Calculated properties

| Compound | Space group | Case | Method | Remark | Result |
|---|---|---|---|---|---|
| SiSn | Ama2 | - | DFT-LDA | doubtful | D(E) averaged from about 0.2 eV below to about 0.2 eV above EF 0.058 states/eV per atom |
| AgSb3 | Pm-3m | - | r2SCAN+D3(BJ) | doubtful: the k-mesh, or the interpolation on it, may be too coarse | D(E) averaged from about 0.2 eV below to about 0.2 eV above EF 0.564 states/eV per atom; average Fermi velocity 7.670 10⁵ m/s |
| Ti4CN3 | Cmmm | - | DFT-LDA | - | D(E) averaged from about 0.2 eV below to about 0.2 eV above EF 0.351 states/eV per atom |
| CeZn5 | P6/mmm | +2.4% biaxial strain in the (11-20) plane, other dimensions held | RPBE+D3 | doubtful | D(E) averaged from about 0.2 eV below to about 0.2 eV above EF 1.166 states/eV per atom; spin polarization near the Fermi level 61.45 % |
| MoP | P-6m2 | +1.6% uniaxial strain along [0001] | r2SCAN meta-GGA | - | D(E) averaged from about 0.2 eV below to about 0.2 eV above EF 0.367 states/eV per atom; average Fermi velocity 6.474 10⁵ m/s; E(ε) − E(0) 4.650 meV atom⁻¹; stress along the uniaxial loading direction (positive for tension) 6.405 GPa |
| MoReS2Se2 | - | sheet | DFT (PBE) | - | D(E) averaged from about 0.2 eV below to about 0.2 eV above EF 0.524 states/eV per atom |
| LaCo2Ge2 | I4/mmm | - | DFT (PBE) | - | D(E) averaged from about 0.2 eV below to about 0.2 eV above EF 0.927 states/eV per atom; intraband plasma frequency ωp (isotropic average) 3.671 eV; bare in-plane plasma frequency ωp,ab 2.934 eV; bare c-axis plasma frequency ωp,c 4.817 eV; product of resistivity and electron mean free path, averaged over directions 14.01 10⁻¹⁶ Ω m²; product of resistivity and electron mean free path in the ab plane 18.84 10⁻¹⁶ Ω m² |
| Ni6CoMn | P4/mmm | - | DFT (PBEsol) | - | D(E) averaged from about 0.2 eV below to about 0.2 eV above EF 1.182 states/eV per atom; spin polarization near the Fermi level -60.88 %; maximum site-projected spin moment 3.220 μB |